Calculated properties

| Compound | Space group | Case | Method | Remark | Result |
|---|---|---|---|---|---|
| Al4In2Se3S3 | Cm | - | LDA | - | electron band mass 0.34 m_0 |
| AuRb2H | R-3m | - | PET-MAD-S 1.6 (machine-learned potential) | without LO-TO splitting | highest-frequency Γ mode without LO–TO splitting 530 cm^-1 |
| GaSc2N3 | C2/m | - | HSE06 | - | calculated lowest direct bandgap 2.159 eV |
| 1T-VS2 | - | uniaxially strained by -1.2% along [11-20] | rVV10 | - | lowest zone-centre optic mode frequency (negative when imaginary) 185.6 cm^-1 |